According to hybrid DFT (HSE06), a S-on-O substitution in baddeleyite-type HfO2 (charge +1, spin 1/2, on the O site with 3 Hf at a mean 2.08 Å, about C1 symmetry, nucleus: O with 3 Hf at 2.07 to 2.14 Å, 2.58 Å from the atom with the most spin) (remark: this charge is never the stable one) has a p-orbital spin population in the atom's PAW sphere of 0.021 electrons. At the hybrid DFT (HSE06) level, a Ge-on-Si substitution neighboring the H interstitial in α-quartz SiO2 (charge 0, spin 1/2, about C1 symmetry, nucleus: O with 2 Si at 1.61 to 1.62 Å, 2.79 Å from the atom with the most spin) (remark: this charge is never the stable one) shows a p-orbital spin population in the atom's PAW sphere of 0.042 electrons.